Computed values

compound & symmetry & case & functional & remark & result \\
\hline
amorphous phase of Sc2O3 & - & one Kr atom, static geometry at the minimum-energy site of one simulation cell, centre 1.01 Å from the closest atom of the guest-free glass, closest contact Kr···Sc = 2.71 Å & r2SCAN+rVV10 & a learned potential made the glass; bonds of the glass change & q_Bader(Kr) -0.01 e; maximum atomic displacement of the glass 2.19 Å; glass strain energy 2.22 eV; ΔE_strain remaining in the host after gas removal 1.19 eV \\
amorphous In-Ga-Zn oxide (In:Ga:Zn = 1:4:1) & - & O atom (neighbours Ga at 1.87 Å (which has 5 O), Ga at 2.10 Å (5 O), In at 2.18 Å (6 O)), defect-free, quenched sample 5, 1 eV broadening, energy scale calibrated to ZnO's measured peak & r2SCAN with half a core hole & such values missed their lab check; a learned potential made the glass & O K-edge XANES onset energy at σ = 0.25 Mb 531.56 eV; normalized first moment of the O K-edge XAS spectrum over 528–548 eV 538.36 eV; E_peak (O K-edge XAS, peak 1 of 3) 534.0 eV; E_peak (O K-edge XAS, 2nd of 3 peaks) 536.5 eV; O K-edge photoabsorption peak location (no. 3 of 3) 539.7 eV \\
monolayer H-MoTe2 on a polar CuGaP2Se6 monolayer & - & √3×√3 on 1×1 cells, rotated by 30°, the polar layer strained to fit, the polar layer's dipole away from H-MoTe2, which lies on its side without the Cu & optB86b-vdW & not checked against measurements; the polarity is only the starting one, as the polar layer doesn't keep both; sensitive to the choice of valence shells & energy per unit area required to separate the layers 24.54 meV Å⁻²; spacing of the atomic planes bounding the van der Waals gap 3.330 Å \\
orthorhombic silicon carbodiimide nitride & Aea2, #41 & Rh_C & r2SCAN & the spin is unsure & no. of unpaired e⁻ (charge +1) 0.0; no. of unpaired e⁻ (charge -2) 1; no. of unpaired e⁻ (charge -3) 2; no. of unpaired e⁻ (charge -4) 1; local magnetic moment on the Rh atom in charge state -2, within its PAW sphere 0.57 Bohr magnetons; local magnetic moment on the Rh atom in charge state -3, within its PAW sphere 1.22 Bohr magnetons \\